Q: What does HSE06 give for NaS (R3m)?
A: The calculated VBM–CBM gap is 2.26 eV.

Task: estimate the DD-RSH-CAM+SOC result for Ba3As3P3N8O6 (P1).
Answer: calculated VBM–CBM gap 6.57 eV

Task: estimate the LDA result for cubic TaHf₃C₄ (tantalum hafnium carbide) (#221).
Answer: calculated VBM–CBM gap 0.00 eV

Q: What does PBEsol give for hexagonal Ni₃Ge (nickel germanide) (#194) (+2.4% strain along [11̄00], no Poisson relaxation)?
A: The calculated VBM–CBM gap is 0.00 eV.